Simulation summary

| compound | symmetry | case | functional | result |
|---|---|---|---|---|
| W2MoSi6 | Fmmm | (001) surface, 20.4 Å film | GGA-PBE | density of electronic states g(E) within roughly 0.2 eV on either side of the Fermi level 0.304 states/eV per atom |
| LiSbSn2O6 | R3 | - | MACE-MPA-0 (machine-learned potential) | stiffness matrix element C44 44.48 GPa; Poisson's ratio νH in the Hill approximation 0.296; aggregate compressional wave velocity VP 4.865 km/s; S-wave velocity of the polycrystalline material 2.618 km/s; θD^el 370.6 K |